First-principles data

[B2GP-PLYP-D3(BJ)//ωB97X-D3(BJ)] gaseous La(CF3)2, name: bis(trifluoromethyl)lanthanum (remark: not checked against measurements; the neutral has a lower form; this method's vertical and adiabatic electronic energies are in an impossible order, so at least one is poor): electron affinity (adiabatic, anion rearranged) = 3.03 eV
[r2SCAN] scandium trialuminide (Pm-3m), free-standing 1.3 nm thick (110) film, 9 atomic layers, both faces Al-terminated, with 4.2 Cl atoms/nm² adsorbed in an ordered layer on the top face, 300 K, current along [001], by projection on atomic spheres: proportion of the total ballistic conductance G_bal in the chlorine adlayer = 1.5 %, proportion of the total ballistic conductance G_bal in atomic plane 1 from the top (a plane of aluminum) = 5.0 %, fraction of the ballistic conductance carried by layer 2 from the top (Al/Sc) = 19.3 %, proportion of the total ballistic conductance G_bal in atomic plane 3 from the top (a plane of aluminum) = 3.8 %, fraction of the ballistic conductance carried by layer 4 from the top (Al/Sc) = 13.9 %, proportion of the total ballistic conductance G_bal in atomic plane 5 from the top (a plane of aluminum) = 4.8 %
[r2SCAN] amorphous ternary oxide containing indium and gallium in a mole ratio of 1 to 5, O atom (bonded to 3 Ga at 1.82 to 1.92 Å), defect-free, quenched sample 7 (remark: such values missed their lab check; a learned potential made the glass): nuclear quadrupole coupling constant C_Q of ¹⁷O = 4.79 MHz, ηQ = 0.67
[PBEsol ΔSCF on HSE06 geometries] model 2 of an amorphous SiO2 film on amorphous InGaZnO4, Si atom (bonded to 4 O at 1.61 to 1.64 Å; 6.1 Å from the defect's centre; 1.1 Å into the amorphous SiO2 from the interface) at an O vacancy with added H (charge +3; 0.6 Å into the amorphous InGaZnO4 from the interface) in a stack (remark: atoms' shifts narrowly missed their lab check; one small model of the interface; includes a wider rearrangement of the stack; atoms move off their sites; the passivant doesn't stay bonded at the defect; the frozen core made Si's shifts 12% too large in test molecules): Si 2p BE shift (reference: mean peak position inside the amorphous SiO2, defect absent) = 0.55 eV, Si 2p binding energy shift due to initial-state effects, relative to the line averaged over the interior of the amorphous SiO2 before the defect is introduced = 0.79 eV, final-state shift ΔEFS(Si 2p) vs. the mean line inside a-SiO2 without the defect = -0.24 eV
[rev-vdW-DF2//r2SCAN+rVV10] bare InP(110), reaction As (adatom) + P (top layer) → As (top layer) + P (adatom) (an adatom's exchange into the top layer), 1.47 nm² cell (remark: not checked against measurements): barrier height = 0.66 eV, activation energy for the back reaction = 0.53 eV
[HSE06 ΔSCF on r2SCAN+rVV10 geometries] a-SiO2 capped with 2.1 trimethylsiloxy and 2.1 OH groups per nm², Cl atom (bonded to Hf; Cl-Hf 2.40 Å; one of 2 alike) of intact adsorbed HfCl4, coverage 0.69 per nm² (remark: its lab check passed, but had no case like this; one small patch, and a learned potential made the glass; the surface is metastable, as it has a lower form): EB(Cl 2p3/2) (adsorbate-free surface E_vac = 0, calibrated to one experimental line) = 203.14 eV
[r2SCAN] nitrogen vacancy near the interface of (0001)-oriented Al0.25Ga0.75N with Al2O3, 6.1 Å into the Al0.25Ga0.75N from interface 2, the N face, (000-1), of Al0.25Ga0.75N against Al2O3, total charge +1, reaction: the N vacancy + H2 → 2 H on its cations (remark: one path at one site in one model; the H2 is bound to the site; the start was held apart, and is no minimum; a doubtful saddle; no saddle lies above both ends; not checked against measurements): forward reaction barrier = 0.00 eV
[RPBE + harmonic transition-state theory on rescaled rev-vdW-DF2 geometries and vibrations] outward diffusion of O at the Si-terminated IrSi(011) surface, axes b < a < c, the most weakly bound atom of an adsorbed layer of 10.2 O atoms/nm² (8 per cell), with the others left on the surface, from its most stable site up to 2.15 Å deep to that on the surface (remark: not checked against measurements; the layer reconstructs the surface, and other reconstructions may be lower; a whole plane shifted sideways, so it may depend on the slab's size; the highest saddle may be that of a move along the surface; the saddle leads to a state with a displaced host atom): log₁₀ rate constant (s⁻¹) at 200 °C = -2.5, log₁₀ rate constant (s⁻¹) at 300 °C = 0.2, log₁₀ rate constant (s⁻¹) at 400 °C = 2.1
[r2SCAN] amorphous ternary oxide containing indium and zinc in a mole ratio of 5 to 1, O atom (bonded to 3 In at 2.04 to 2.07 Å), defect-free, quenched sample 3 (remark: such values missed their lab check; a learned potential made the glass): nuclear quadrupole coupling constant C_Q of ¹⁷O = 5.07 MHz, ηQ = 0.41
[r2SCAN on HSE06 geometries] aluminum nitride, germanium–lithium defect pair (Ge_{Al}–Li_{Al}), charge 0, spin 1/2, about Cs symmetry, nucleus: N with 4 Al at 1.89 to 1.90 Å, 2.88 Å from the atom with the most spin: ¹⁴N nuclear quadrupole coupling constant = 0.20 MHz, spin-up minus spin-down electron count in the atom's Voronoi cell = 0.047 electrons
[HSE06] interstitial hydrogen near the Si(001)/SiO2 interface (model 2), 1.3 Å into the Si from interface 1, bonded to 2 Si at charge +1, bonded to 1 Si at charge -1 (remark: one site in one model; this method missed its lab check; includes rebonding): vertical CTL (+1 → 0) referenced to the Si VBM = 0.97 eV, E_relax after vertical transition (+1 → 0) = 0.42 eV, vertical CTL (0 → +1) referenced to the Si VBM = -0.07 eV, E_relax after vertical transition (0 → +1) = 0.63 eV, offset ΔQ of the potential energy minima in the configuration coordinate diagram, +1/0 = 2.9 amu^½ Å
[HSE06 on r2SCAN geometries] amorphous ternary oxide containing gallium and zinc in a mole ratio of 5 to 1, O atom (bonded to 2 Ga and 1 Zn; 2.56 Å from the defect) at an O vacancy with one H 2.2 Å away (charge -1; as H on metal; the missing O was bonded to 2 Ga and 1 Zn; the metals nearest to the vacant site are Ga at 1.6 Å, Ga at 1.7 Å, Zn at 2.4 Å, Ga at 3.0 Å and Ga at 3.1 Å) (remark: such values missed their lab check; a learned potential made the glass; metals trap two of the electrons; the sign means little, as η is near 1): nuclear quadrupole coupling constant C_Q of ¹⁷O = 4.17 MHz
[HSE06] V_O with added F near the a-Al2O3/a-SiO2 interface, 2.6 Å into the amorphous Al2O3 from interface 1 (remark: one site in one model; a metastable level; the glass itself may hold the carrier; this method missed its lab check): defect level (+1/0) above EV of a-Al2O3 = 5.07 eV
[r2SCAN+rVV10 on rescaled r2SCAN geometries] rhodium silicide (Pnma), S trapped at a vacancy of Rh (remark: not checked against measurements): log10 of the vacancy concentration per host atom required to trap 50% of the S at 100 °C = -47.7, log10 of the vacancy concentration per host atom required to trap 50% of the S at 400 °C = -26.8, log10 of the vacancy concentration per host atom required to trap 50% of the S at 800 °C = -17.1
[ωB97M-V/SMD//B3LYP-D4] Si-O bond-breaking step in wet etching of Al silicate by aqueous HF (cluster model Si(OH)3-OAl(OH)2(H2O)), 3 further explicit waters, etchant at 1 mol/L, associative path (remark: this method missed its lab check; includes the metal's uptake of water; the metal may hold too few waters; forms with a further bridge, which can be much lower, were left out): relative electronic energy of TS1 (Si–F bond forming, separated reactants = 0) = -65.2 kJ mol⁻¹, ΔEel (separated reactants → INT1 adduct) = -67.7 kJ mol⁻¹
[r2SCAN] glassy In2O3, In atom (bonded to 6 O at 2.05 to 2.25 Å), defect-free, quenched sample 7 (remark: such values missed their lab check, which had only other elements; a learned potential made the glass): QCC C_Q for In-115 = 146 MHz, ηQ = 0.81
[r2SCAN+rVV10] ferroelectric Pca2_1 ZrO2(111) film sandwiched between Ru(0001) electrodes under short-circuit conditions, 6 cation planes thick, hcp Ru strained to fit the film, abrupt single-domain model, polarization counted from cubic fluorite, with 1/2 F added for each outermost cation at its top interface, at the bottom electrode (remark: this method missed its lab check; rough, as the potential in the film isn't linear; includes any change in the interface's bonding): ΔΦB for electrons (P away from electrode − P toward electrode) = -0.16 eV, λ_eff of the electrode/film interface = -0.019 Å
[rev-vdW-DF2] AlCl3 adsorbed on Al/Rh-terminated RhAl(110) precovered with 3.0 CH2CHCH2 per nm², 1.01 nm² cell (remark: this method missed its lab check on clean surfaces): adsorption energy E_ads (negative = bound) = -2.30 eV
[LAK with a full core hole on r2SCAN geometries] amorphous ternary oxide containing gallium and zinc in a mole ratio of 1 to 2, O atom (neighbours Zn at 1.90 Å (which has 4 O), Zn at 1.93 Å (4 O), Zn at 1.98 Å (4 O), Zn at 2.08 Å (4 O)), defect-free, quenched sample 7, rearranged to a lower form, 1 eV broadening, energy scale calibrated to ZnO's measured peak (remark: not checked against measurements; a learned potential made the glass): oxygen K-edge photoabsorption cross section at peak 1 of 4 = 0.91 Mb, X-ray absorption cross-section σ at the 2nd of 4 O K-edge peaks = 0.84 Mb, O K-edge XANES peak cross-section (peak 3 of 4) = 0.55 Mb, oxygen K-edge X-ray absorption cross section at peak 4 of 4 = 0.44 Mb
[CCSD(T)//ωB97X-D3(BJ)] the gas-phase dissociative ionization e⁻ + Ta(OEt)2 → Ta(OEt)⁺ + OEt + 2 e⁻ (remark: not checked against measurements; a ground state's spin is unsure; a structure keeps a stray imaginary mode): thermochemical reaction threshold ΔE(0 K) = 12.01 eV
[r2SCAN] AlAs (F-43m), recoiling As atom, bonded to 4 Al, 144-atom cell at 0 K, kicked about 3° off [110], 33° from pointing at a bonded neighbour, on a line that passes 0.2 Å from the As atom 4.0 Å ahead, one trajectory after a recoil of 32.6 eV (remark: not checked against measurements): trajectory's peak potential energy above that of the defect-free crystal = 24.91 eV
[PBEsol on rescaled r2SCAN geometries] Ti5Si3 (P63/mcm), B trapped at a vacancy of Si, B next to 9 Ti (remark: not checked against measurements): binding energy of interstitial boron to the vacancy excluding ZPE (positive for attraction) = 1.71 eV, B–vacancy binding energy (relative to interstitial B, positive for attraction, with r2SCAN ZPE correction) = 1.74 eV
[HSE06] gallium(III) arsenide, ruthenium in an interstitial position, net spin 0 μB at charge +2 and 1 μB at charge +1 (remark: such values missed their lab check): energy released on relaxing charge state +2 from the equilibrium geometry of charge state +1 to its own = 0.20 eV, SHR in charge state +2, from the geometry of charge state +1 = 14, effective harmonic phonon energy of the q = +2 potential energy curve in the +2/+1 configuration coordinate diagram = 13 meV, energy released on relaxing charge state +1 from the equilibrium geometry of charge state +2 to its own = 0.18 eV, SHR in charge state +1, from the geometry of charge state +2 = 14, effective harmonic phonon energy of the q = +1 potential energy curve in the +2/+1 configuration coordinate diagram = 12 meV
[optB88-vdW//rev-vdW-DF2] CHCHCHC on Al/Ru-terminated RuAl(110) (remark: the same calculation in rev-vdW-DF2 missed its lab check): formation energy relative to CH4(g) and H2(g) = 4.04 eV
[HSE06-D3(BJ)//r2SCAN+rVV10] otherwise H-covered 3C-SiC(001)-2×1, reaction CH3* → CH3(g) (desorption of a radical) at a surface Si atom, a neighbouring Si bears H, 1.52 nm² cell (remark: not checked against measurements): desorption energy (E_des) = 3.68 eV
[rev-vdW-DF2//r2SCAN+rVV10] bare Si0.5Ge0.5(100) surface, buckled-dimer p(2×2) phase, etch step SF4(g) → F (on 1 Si) + SF3 (on 1 Ge) (SF4 breaking its S-F bond), 1.22 nm² cell (remark: not checked against measurements; one random arrangement of the alloy): ΔE_ads prior to reaction (< 0 when bound) = -0.58 eV, energy of reaction (infinitely separated reactants to product) = -3.34 eV
[rev-vdW-DF2//r2SCAN+rVV10] amorphous-state HfOF2, reaction HfH* + F* + SiH4(g) → HfH2* + SiH3F(g) at a top Hf atom (originally bonded to 6 F), 1.39 nm² cell (remark: not checked against measurements; one site of one small amorphous model): ΔE of ligand uptake = 0.88 eV
[binary-encounter-Bethe (BEB) theory on Hartree-Fock orbitals with an ωB97M-V threshold] gaseous Mo(NtBu)2Br2, name: dibromobis(tert-butylimido)molybdenum (remark: not checked against measurements): ⟨σ_ion v⟩ for Maxwellian electrons at kT_e = 2 eV = 7.5e-16 m³/s, ⟨σ_ion v⟩ for Maxwellian electrons at kT_e = 3 eV = 6.4e-15 m³/s
[ωB97M-V/SMD//B3LYP-D4] aqueous-phase rupture of the Si–O linkage by H2O, facilitated by H3PO4, in hafnium silicate modeled as the cluster SiF3-OHf(OH)3, 3 further explicit waters, etchant at 1 mol/L, an alternative to the lowest path found, associative path (remark: this method missed its lab check; rough, as a constrained structure stands in for a saddle; the metal has fewer neighbors than in many solids, so may react far more easily than its film; the metal may hold too few waters; forms with a further bridge, which can be much lower, were left out): ΔG‡(25 °C, largest rise from reactants or any earlier minimum) = 55.8 kJ mol⁻¹
[HISS] V_O near the interface of orthorhombic Hf0.5Zr0.5O2 with its (100) face on amorphous Al2O3, 5.9 Å into the orthorhombic Hf0.5Zr0.5O2 from interface 1, at a site bonded to 1 Hf + 2 Zr, Fermi level at the VBM of orthorhombic Hf0.5Zr0.5O2, against O2 molecules (remark: one site in one model; the defect moves or rebonds away from this site; not checked against measurements): ΔHf (q = +2) = -3.47 eV
[HSE06 on r2SCAN geometries] amorphous ternary oxide containing gallium and zinc in a mole ratio of 1 to 1, Zn atom (bonded to 4 O; 3.46 Å from the defect) at interstitial H (charge -1; as H on metal; nearest metals Zn at 1.6 Å, Zn at 1.7 Å, Ga at 2.8 Å, Ga at 3.3 Å and Zn at 3.4 Å) (remark: such values missed their lab check; a learned potential made the glass; usually not the lowest form at this charge; includes a lasting rearrangement of the glass): ⁶⁷Zn NQCC (C_Q) = 24.5 MHz
[harmonic transition-state theory on RPBE//rev-vdW-DF2] the reaction Al(CH2CHCH2)(C2H5)2* → Al(CH2CHCH2)(C2H5)* + C2H5* on Al-terminated NiAl(100): log10(kf/s⁻¹) at 200 °C = 8.3, log10(kf/s⁻¹) at 300 °C = 9.2, log10(kf/s⁻¹) at 400 °C = 9.8, log10(k_rev/s⁻¹) at 300 °C, per site at unit coverages = -0.8, log10 of the reactive sticking coefficient at 300 °C = -0.2